First-principles data

Crystal & Symmetry & Method & Result & expt. \\
\hline
Zr4Ni4Ge3Si & P-43m & hybrid DFT (HSE06) & calculated minimum direct band gap 0.88 eV; calculated E$_{gap}$ with SO coupling 0.87 eV & - \\
Pb$_{2}$AlNbO$_{6}$ & Fm$\bar{3}$m, no. 225 & DFT (r2SCAN) & calculated minimum direct band gap 3.19 eV & - \\
bismuth oxide iodate & Pca2$_{1}$, no. 29 & hybrid DFT (HSE06) & calculated minimum direct band gap 3.87 eV; calculated E$_{gap}$ with SO coupling 3.34 eV & optical gap = 3.27 eV (indirect, hydrothermal photocatalyst powder, UV-vis diffuse reflectance Tauc) \\
HgAs$_{2}$O$_{6}$ & P$\bar{3}$1m, no. 162 & hybrid DFT (HSE06) & calculated minimum direct band gap 3.52 eV; calculated E$_{gap}$ with SO coupling 2.58 eV & - \\